DFT results

We ran PET-OMat-S (machine-learned potential) on CN4Ti5 [Immm] and found that its formation energy is -1.62 eV atom⁻¹.
When PbS2Zn [Cm] is calculated with DFT-PBEsol, the formation energy is -0.47 eV atom⁻¹.